[r2SCAN] CsCr3As3 [P21/m]: V/N = 25.5 Å³ per atom